Computed values

| crystal | space group | functional | result |
|---|---|---|---|
| monoclinic BaGaF5 | #15 | r²SCAN | conduction-band density-of-states effective mass 0.57 m_0; effective DOS N_c (T = 300 K) 1.1e+19 cm^-3; energy separation between the two lowest conduction bands 1.98 eV; hole mass 20 m_0; DOS effective mass m*_DOS (holes) 26 m_0; N_v at 300 K 3.3e+21 cm^-3 |
| FeMoO4F | P4/nmm | r²SCAN+U | conduction-band density-of-states effective mass 11 m_0; effective DOS N_c (T = 300 K) 8.9e+20 cm^-3; CB1–CB2 separation within the CBM spin channel 0.13 eV; hole mass 2.0 m_0; DOS effective mass m*_DOS (holes) 2.0 m_0; N_v at 300 K 7.2e+19 cm^-3 |